First-principles data

The reaction La-O-H* + TiCl4 → La-O-TiCl3* + HCl (next cycle's ligand exchange; following O-H* + LaCp3 → O-La(C5H5)2* + CpH and then O-La(C5H5)2* + H2O → O-La(C5H5)(OH)* + CpH and then O-La(C5H5)(OH)* + H2O → O-La(OH)2* + CpH; the grafted La is bonded to two O and two OH of the surface) on α-cristobalite SiO2(101) with 4.9 single silanols per nm² (1.63 nm² cell) was studied in r²SCAN+rVV10 (remark: this method missed its lab check on barriers; a lower path may exist; the starting surface has a lower form), where its activation barrier (from the adsorbed state) equals 0.74 eV, its transition-state energy (relative to the separated reactants) equals -1.18 eV, its reverse barrier (from the adsorbed products) equals 0.18 eV and its overall barrier (largest rise from any state to a later one, desorption included) equals 0.90 eV.